Simulation summary

Calculations on the (310) surface of Ag3GeO4 (P-43n) with r²SCAN (remark: perhaps lowered by a distortion) yield a surface energy of 0.66 J/m².
With r²SCAN, we obtain for the (100) surface plane of Cu<sub>6</sub>PtO<sub>8</sub> (Immm, orthorhombic) a surface energy of 0.73 J/m².
With r²SCAN, we obtain for the (001) surface of TiGaSb (P4/nmm) a surface energy of 0.51 J/m².
Calculations on the (001) surface of Ti3Ta4Ni19Te2 (P-4m2) (no spin) with r²SCAN yield a surface energy of 0.06 J/m².
Calculations on the tetragonal Ba10CuB5N12 (001) surface (P42/m) with r²SCAN (remark: perhaps lowered by a distortion) yield a surface energy of 1.10 J/m².
Calculations on the (102) surface plane of CoTe<sub>3</sub> (P2<sub>1</sub>/c, monoclinic) (NM calculation) with r2SCAN+rVV10 yield a surface energy of 0.48 J/m².
Calculations on the (010) surface plane of CuTiRuO<sub>6</sub> (Pna2<sub>1</sub>, orthorhombic) with r²SCAN yield a surface energy of 0.92 J/m².
Calculations on the (102) surface plane of lithiotantite (LiTa<sub>3</sub>O<sub>8</sub>) with r²SCAN yield a surface energy of 1.14 J/m².
With r²SCAN, we obtain for the (20-1) surface plane of MgZn<sub>2</sub>Be<sub>2</sub>Te<sub>5</sub> (C2, monoclinic) a surface energy of 0.35 J/m².
With r²SCAN, we obtain for the (11-1) surface plane of TlDy<sub>15</sub>O<sub>23</sub>(O<sub>2</sub>) (P1, triclinic) a surface energy of 1.00 J/m².
Calculations on the (104) surface plane of Ca<sub>8</sub>As<sub>2</sub>S<sub>5</sub> (C2/m, monoclinic) with r²SCAN (remark: may be polar) yield a surface energy of 0.61 J/m².
With r²SCAN, we obtain for the (101) surface of HgZn4Ga16Ge3As24 (P2) a surface energy of 0.84 J/m².